Computed values

[r²SCAN] ZnTe (F-43m) with a substitutional antimony concentration of 1.1×10²¹ cm⁻³ (6.25% of the tellurium sublattice), periodic array of neutral dopants, at the undoped r2SCAN+rVV10 lattice, no spin-orbit coupling (remark: not checked against measurements): VBM position above E_F in the charged, jellium-compensated undoped cell with the same hole count = 0.250 eV
[r2SCAN ΔSCF] h-BN, beryllium dopant on a boron site next to hydrogen in an interstitial position, at the measured lattice, charge 0, atom: N with 2 B at 1.40 to 1.41 Å and 1 Be at 1.54 Å, 1.5 Å from the defect (remark: such values missed their lab check): change in nitrogen 1s binding energy from its perfect-crystal value = -1.40 eV, initial-state component of the nitrogen 1s XPS chemical shift, referenced to the defect-free host = -1.41 eV, ΔE_B(N 1s) due to final-state effects (vs. the pristine host) = 0.01 eV
[r2SCAN molecular dynamics] β-Si3N4(0001) with 6.0 NH2 and 6.0 NH per nm², after adding 5.3 HCl per nm², one impact of a neutral 25 eV Ar atom, incident along the normal, aimed at a point 0.1 Å from the highest Si atom, on a line that passes 1.22 Å from H 4.1 Å above the top and 0.33 Å from H 3.1 Å above the top, slab at 0 K, at the moment of the greatest force on the projectile (remark: the total energy wasn't well conserved; one trajectory, not a mean): projectile KE = 15.35 eV
[r2SCAN+rVV10] one Mo atom adsorbed on the Au(111) slab with an applied equibiaxial tensile strain of 3% (remark: the adatom is metastable, as it's lower once it enters or rearranges the surface; functionals disagree on its spin): shortest distance to an Au atom at the most stable adsorption site = 2.67 Å, height h at the preferred adsorption site, above the top atom of the clean surface = 1.80 Å, Bader charge at the most stable site = 0.74 e, adatom local spin magnetic moment, magnitude, by Hirshfeld analysis at the energetically most favorable site = 3.93 μ_B
[RPBE//rev-vdW-DF2] splitting of surface-bound NH into adsorbed hydrogen and nitrogen atoms on Rh(100): activation barrier relative to the adsorbed reactant = 1.39 eV
[HSE06] oxygen vacancy with incorporated nitrogen near the interface between amorphous HfO2 and the amorphous SiO2 beneath it, 1.2 Å into the amorphous HfO2 from interface 1 (remark: one site in one model; this method missed its lab check): isotropic N-14 hyperfine coupling constant of the atom with the largest spin density, charge state +2 = 28.1 MHz
[r2SCAN ΔSCF on r2SCAN+rVV10 geometries] clean monoclinic ZrO2(-111) surface, O atom (bonded to C) of intact adsorbed CO, coverage 0.75 per nm² (remark: its lab check passed, but had no case like this; less sure, as electrons probably drifted into a level that the hole pulls down): O 1s BE (vs. E_vac of the adsorbate-free surface, one-point calibration to experiment) = 540.62 eV, E_B(O 1s) − E_B(substrate O 1s) = 5.47 eV, final-state term of ΔE_B(O 1s) relative to the substrate peak = 1.71 eV
[LAK on r2SCAN geometries] amorphous gallium-zinc oxide (1:5 Ga:Zn), Zn atom (bonded to 4 O at 1.93 to 1.99 Å) (the higher in coupling of 2 such), defect-free, quenched sample 4 (remark: such values missed their lab check; a learned potential made the glass): nuclear quadrupole coupling constant C_Q of ⁶⁷Zn = 22.4 MHz
[HSE06 on r2SCAN geometries] Ge interstitial defect in hydrogenated a-C with 36 at.% H, mean over cells' lowest sites (remark: not checked against measurements; the glass is a bond-switching model; charge or spin leaves the guest in some cells; inside a band): (+/0) CTL above the VBM = -0.04 eV
[HSE06] monoclinic HfO2 (space group P21/c), interstitial F, charge -1: distance between F and its 2nd closest neighboring O atom = 2.31 Å, F–O stretching force constant for the 2nd nearest O atom = 5.9 eV/Å², 3rd shortest F–O interatomic distance = 2.33 Å, F–O stretching force constant for the 3rd nearest O atom = 5.5 eV/Å², F–O distance (4th nearest O atom) = 2.42 Å, bond-stretching force constant k between F and its 4th closest O atom = 4.5 eV/Å²
[GGA-PBEsol] InP (space group F-43m), ordered alloy with Mg on 1 of 8 In sites, neutral In7MgP8 cell of symmetry F-43m, in tension along [111], other stresses relaxed: true stress at 1% elongation = 0.79 GPa, true stress at 2.5% elongation = 2.00 GPa, true stress at 5% elongation = 4.10 GPa, true stress at 7.5% elongation = 6.31 GPa, true stress at 10% elongation = 8.42 GPa, true stress at 12.5% elongation = 10.2 GPa
[r2SCAN on r2SCAN+rVV10 geometries] α-cristobalite SiO2(101) slab with single (Q3) silanols at a coverage of 4.9 nm⁻², I atom (bonded to B; one of 3 alike) of intact adsorbed BI3, coverage 0.61 per nm²: initial-state Bader charge of I (no core hole) = -0.28 e, Bader charge on I in the core-hole state, including the charge of the hole = 0.19 e, increase in the adsorbate's Bader electron population with the core hole (an overestimate of the charge transfer) = 0.11, CLS_max − CLS_min for I 3d5/2 over like atoms (initial state) = 0.27 eV